Computed values

Compound  System  Functional  Remark  Result
aqueous oxidation of the Si-H bond of SiH(SiH3)2-H (a cluster model of silicon) by H2O2 with HF  3 extra explicit H2O, preassociated etchant at 1 mol/L, concerted oxidation  LC-ωPBE-D3(BJ)/SMD//B3LYP-D4  this method missed its lab check  reactant-complex free energy at 25 °C, referenced to the free reactants 24.7 kJ/mol; ΔG‡ vs separated reactants (Si–O and H–O formation, Si–H and O–O cleavage, transfer of 2 H, 25 °C) 187.3 kJ/mol; ΔG of the product complex vs. separated reactants (25 °C) -389.5 kJ/mol
the aqueous cleavage of the Si-O bond of SiF3-OSi(OH)3 (a cluster model of SiO2) by NH2O⁻  3 further explicit waters, etchant at 1 mol/L, associative path  ωB97M-V/C-PCM//B3LYP-D4  this method missed its lab check  reactant-complex free energy at 25 °C, referenced to the free reactants -49.1 kJ/mol; Gibbs free energy of the first transition state (Si-O bond formation and H transfer) relative to the separated reactants at 25 °C -36.4 kJ/mol; Gibbs energy change from the separated reactants to the first intermediate (adduct) at 25 °C -91.0 kJ/mol; free energy of intermediate 2 (an adduct) with respect to the isolated reactants at 25 °C -73.2 kJ/mol; Gibbs energy of the third reaction intermediate (adduct) minus the summed Gibbs energies of the individual reactants at 25 °C -101.6 kJ/mol; TS4 free energy referenced to the infinitely separated reactants (Si–O bond rupture and H transfer, 25 °C) -50.2 kJ/mol
the aqueous oxidation of the In-As bond of In(OH)2(H2O)-AsH2 (a cluster model of InAs) by H2O2 with H3O⁺  3 further explicit waters, etchant at 1 mol/L, its parts already together, multistep oxidation  PBE0-D3(BJ)/SMD//B3LYP-D4  this method missed its lab check; includes the metal's uptake of water; the metal may hold too few waters  reactant-complex free energy at 25 °C, referenced to the free reactants -65.4 kJ/mol; Gibbs energy of the first transition state relative to the separated reactants (As-O forms, O-O breaks and 2 H transfers, 25 °C) 35.1 kJ/mol; Gibbs energy of the first intermediate relative to the separated reactants (with the bond whole and no new group other than water on the metal after the oxidant has split, 25 °C) -304.0 kJ/mol; TS2 free energy vs. free reactants (2 H transfers, 25 °C) -299.5 kJ/mol; Gibbs energy of the second intermediate relative to the separated reactants (with the bond whole and no new group other than water on the metal after the oxidant has split, 25 °C) -315.8 kJ/mol; Gibbs energy ΔG of transition state 3 (indium–oxygen bond formation) at 25 °C with respect to the reactants at infinite separation -299.8 kJ/mol
the aqueous cleavage of the Si-O bond of Si(NHSiH3)2(OH)-OSiH3 (a cluster model of silicon oxynitride) by water  3 further explicit waters, in pure water, associative path  ωB97M-V/C-PCM//B3LYP-D4  this method missed its lab check  reactant-complex free energy at 25 °C, referenced to the free reactants 16.8 kJ/mol; ΔG(separated reactants → intermediate adduct) at 25 °C 94.7 kJ/mol; ΔG of the product complex vs. separated reactants (25 °C) 30.5 kJ/mol
aqueous cleavage of the Si-Si bond of SiH2(OH)-SiH2PH2 (a cluster model of phosphorus-doped silicon) by HF2⁻  associative pathway, 3 additional explicit waters, etchant concentration 1 mol/L  DLPNO-CCSD(T)/CBS//B3LYP-D4 plus ωB97M-V/SMD solvation  this method missed its lab check  reactant-complex free energy at 25 °C, referenced to the free reactants 22.1 kJ/mol; ΔG(separated reactants → TS1) for Si-F formation with 2 H transfers at 25 °C 70.5 kJ/mol; Gibbs energy change from the separated reactants to the first intermediate (adduct) at 25 °C 40.7 kJ/mol; G(TS2) − G(separated reactants) for Si–Si cleavage with H transfer at 25 °C 76.0 kJ/mol; Gibbs free energy of the second intermediate (bond cleaved, new group on the central atom) relative to the separated reactants at 25 °C 55.2 kJ/mol; ΔG of the product complex vs. separated reactants (25 °C) -102.6 kJ/mol
aqueous cleavage of the Si-O bond of Si(CH=CH2)(OH)2-OSiH3 (a cluster model of a low-k film or a silane's monolayer) by OH⁻  associative pathway, 3 additional explicit waters, etchant concentration 1 mol/L  ωB97M-V/C-PCM//B3LYP-D4  this method missed its lab check  reactant-complex free energy at 25 °C, referenced to the free reactants -13.0 kJ/mol; free energy of the Si–O bond-forming transition state TS1 relative to the isolated reactants at 25 °C 37.5 kJ/mol; ΔG(separated reactants → intermediate adduct) at 25 °C 14.0 kJ/mol; relative free energy of TS2 at 25 °C (Si-O cleavage, separated reactants taken as zero) 30.5 kJ/mol; ΔG of the product complex vs. separated reactants (25 °C) -17.2 kJ/mol
aqueous cleavage of the Si-O bond of Si((CH2)3NH2)(OH)2-OSiH3 (a cluster model of a low-k film or a silane's monolayer) by HF  associative pathway, 3 additional explicit waters, etchant concentration 1 mol/L  LC-ωPBE-D3(BJ)/SMD//B3LYP-D4  this method missed its lab check  reactant-complex free energy at 25 °C, referenced to the free reactants -25.7 kJ/mol; free energy of the Si–F bond-forming transition state TS1 relative to the isolated reactants at 25 °C 19.2 kJ/mol; ΔG(separated reactants → intermediate adduct) at 25 °C 13.2 kJ/mol; relative free energy of TS2 at 25 °C (Si-O cleavage, separated reactants taken as zero) 32.3 kJ/mol; ΔG of the product complex vs. separated reactants (25 °C) 3.5 kJ/mol
cleavage of the Si-N bond in SiF3-N(SiH3)2 (Si3N4 cluster model) by aqueous F⁻ in the presence of NH4⁺  with 3 extra water molecules treated explicitly, 1 mol L⁻¹ preassembled etchant, via an associative pathway  ωB97M-V/SMD//B3LYP-D4  this method missed its lab check  reactant-complex free energy at 25 °C, referenced to the free reactants 31.0 kJ/mol; Gibbs energy change from the separated reactants to the first intermediate (adduct) at 25 °C -35.3 kJ/mol; ΔG of TS2 vs. separated reactants (Si–O formation, 25 °C) -9.7 kJ/mol; free energy of intermediate 2 (an adduct) with respect to the isolated reactants at 25 °C -14.4 kJ/mol; Gibbs free energy of TS3 (H transfer) relative to the separated reactants at 25 °C 4.2 kJ/mol; Gibbs energy of the third reaction intermediate (adduct) minus the summed Gibbs energies of the individual reactants at 25 °C -7.4 kJ/mol
breaking of the Ga-P bond in a cluster model of GaP, Ga(OH)2(H2O)-PH2, on reaction with HF in the aqueous phase  1 M etchant, 4 more waters treated explicitly, bond from the metal to the incoming group forms first  LC-ωPBE-D3(BJ)/SMD//B3LYP-D4  this method missed its lab check; includes the metal's uptake of water; the metal may hold too few waters  reactant-complex free energy at 25 °C, referenced to the free reactants -10.2 kJ/mol; ΔG(TS1) vs. separated reactants (H transfer, 25 °C) 28.0 kJ/mol; Gibbs energy of the first intermediate relative to the separated reactants (with the bond whole and no new group other than water on the metal, 25 °C) 10.2 kJ/mol; ΔG of TS2 vs. separated reactants (Ga–F formation, 25 °C) 28.3 kJ/mol; G_rel of intermediate 2 after coordination of a new non-water ligand to the metal and before bond cleavage (25 °C, reference: separated reactants) -18.4 kJ/mol; ΔG of the product complex vs. separated reactants (25 °C) -33.7 kJ/mol
Si(OSiH3)(OH)2-Cl + HF2⁻ (aqueous Si–Cl cleavage, cluster model of residual Cl in SiO2)  associative pathway, 3 additional explicit waters, etchant concentration 1 mol/L  r2SCAN-D4/SMD//B3LYP-D4  this method missed its lab check  reactant-complex free energy at 25 °C, referenced to the free reactants -4.8 kJ/mol; free energy of the Si–F bond-forming transition state TS1 relative to the isolated reactants at 25 °C 24.0 kJ/mol; ΔG(separated reactants → intermediate adduct) at 25 °C -6.3 kJ/mol; relative free energy of TS2 at 25 °C (Si-Cl cleavage, separated reactants taken as zero) -1.0 kJ/mol; ΔG of the product complex vs. separated reactants (25 °C) -68.0 kJ/mol
the aqueous cleavage of the Si-Si bond of SiH(SiH3)F-SiH3 (a cluster model of silicon) by OH⁻  3 further explicit waters, etchant at 1 mol/L, associative path  DLPNO-CCSD(T)/CBS//B3LYP-D4 plus ωB97M-V/SMD solvation  this method missed its lab check  reactant-complex free energy at 25 °C, referenced to the free reactants 42.2 kJ/mol; Gibbs energy change from the separated reactants to the first intermediate (adduct) at 25 °C -10.7 kJ/mol; ΔG_TS2 (Si-Si breaking, T = 25 °C, relative to the free reactants) 12.1 kJ/mol; Gibbs free energy of the second intermediate (bond cleaved, new group on the central atom) relative to the separated reactants at 25 °C 1.4 kJ/mol; ΔG of the product complex vs. separated reactants (25 °C) -112.0 kJ/mol
the aqueous cleavage of the Si-Ge bond of SiH(GeH3)(SiH3)-GeH3 (a cluster model of SiGe) by HF2⁻  3 further explicit waters, etchant at 1 mol/L, associative path  ωB97M-V/SMD//B3LYP-D4  this method missed its lab check  reactant-complex free energy at 25 °C, referenced to the free reactants 31.3 kJ/mol; free energy of the Si–F bond-forming transition state TS1 relative to the isolated reactants at 25 °C 60.8 kJ/mol; Gibbs energy change from the separated reactants to the first intermediate (adduct) at 25 °C 58.5 kJ/mol; Gibbs free energy of the second intermediate (bond cleaved, new group on the central atom) relative to the separated reactants at 25 °C 84.4 kJ/mol; ΔG(separated reactants → TS3) at 25 °C with 2 H transfers in TS3 95.0 kJ/mol; ΔG of the product complex vs. separated reactants (25 °C) -37.2 kJ/mol
aqueous cleavage of the Ge-H bond of GeH(GeH3)2-H (a cluster model of germanium) by water (helped by HF)  direct mechanism with no adduct intermediate, 3 additional explicit waters, etchant concentration 1 mol/L  ωB97M-V/C-PCM//B3LYP-D4  this method missed its lab check  reactant-complex free energy at 25 °C, referenced to the free reactants 46.8 kJ/mol; ΔG‡ vs. separated reactants (Ge–O formation, Ge–H cleavage, H transfer, 25 °C) 166.9 kJ/mol; ΔG of the product complex vs. separated reactants (25 °C) 37.9 kJ/mol
aqueous cleavage of the Si-O bond of Si(OH)3-OSiH3 (a cluster model of SiO2) by water (helped by NH4⁺)  associative pathway, 3 additional explicit waters, etchant concentration 1 mol/L  PBE0-D3(BJ)/SMD//B3LYP-D4  this method missed its lab check  reactant-complex free energy at 25 °C, referenced to the free reactants 13.2 kJ/mol; Gibbs energy change from the separated reactants to the first intermediate (adduct) at 25 °C 80.5 kJ/mol; free energy of intermediate 2 (an adduct) with respect to the isolated reactants at 25 °C 80.9 kJ/mol; ΔG of the product complex vs. separated reactants (25 °C) 29.6 kJ/mol
oxidation of the Ge–H bond in the SiGe cluster model Ge(SiH3)F2–H by HO2⁻ in water  extra explicit H2O: 3, etchant: 1 mol/L, reaction type: multistep oxidation  LC-ωPBE-D3(BJ)/SMD//B3LYP-D4  this method missed its lab check  reactant-complex free energy at 25 °C, referenced to the free reactants 14.5 kJ/mol; ΔG(separated reactants → intermediate adduct) at 25 °C -27.2 kJ/mol; relative free energy ΔG of transition state 2 (H–O formation with rupture of Ge–H and O–O) at 25 °C with the separated reactants taken as zero 107.8 kJ/mol; ΔG of the product complex vs. separated reactants (25 °C) -430.4 kJ/mol
aqueous-phase scission of the Si-O linkage by H3PO4 in the Si(CH3)(OH)2-OSi(OH)3 cluster representing a low-κ SiCOH dielectric  associative pathway, 3 additional explicit waters, etchant concentration 1 mol/L  r2SCAN-D4/SMD//B3LYP-D4  this method missed its lab check  reactant-complex free energy at 25 °C, referenced to the free reactants 2.9 kJ/mol; ΔG(separated reactants → intermediate adduct) at 25 °C 66.8 kJ/mol; Gibbs free energy of TS2 (Si–O bond cleavage with H transfer) relative to the separated reactants at 25 °C 75.1 kJ/mol; ΔG of the product complex vs. separated reactants (25 °C) 8.7 kJ/mol